First-principles data

[DFT-r2SCAN] amorphous In-Zn oxide (In:Zn = 2:1), In atom (bonded to 5 O; to 6 O without the defect; 3.89 Å from the defect) at interstitial H (charge +1; as a hydroxyl; nearest metals Zn at 2.5 Å, In at 2.6 Å, In at 2.6 Å, Zn at 2.7 Å and In at 2.8 Å) (remark: not checked against measurements; a learned potential made the glass; without the cell's charged background, about 0.2 eV higher per unit of positive charge; with the core hole its sign may differ): initial-state chemical shift of the In 1s binding energy from its mean in the defect-free film = 0.12 eV, initial-state contribution to the In 1s binding energy shift, referenced to the same atom with no defect present = 0.21 eV